Calculated properties

formula	space group	case	method	result
Nb3Pd7Te2	Immm	-	DFT (r2SCAN)	volume 19.4 Å³/atom
Ca2PbO4	Pbam	-	DFT (r2SCAN)	energy of formation -2.36 eV/atom
Mg2Hf5O12	P1	V_O defect	the study of a defect (r²SCAN, against HSE06's band edges)	mid-gap formation energy of an O vacancy at the oxygen-poor limit -0.92 eV
V2W3O14	P1	-	r²SCAN+D4	volume 13.7 Å³/atom
Sr2Th2FeIr5	C2/m	-	DFT (r2SCAN)	net moment 0.00 μB/atom
Fe3Ni2Si3	P6_3/mcm	-	DFT (r2SCAN)	shear modulus 86 GPa; Young's modulus 224 GPa
YMn2NbO6	R3	-	DFT (r2SCAN)	density 5.25 g/cm³; energy above competing phases 72 meV/atom; cohesive energy 6.18 eV/atom
Na2Pt2CuAg	C2/m	-	DFT (r2SCAN)	computed band gap 0.00 eV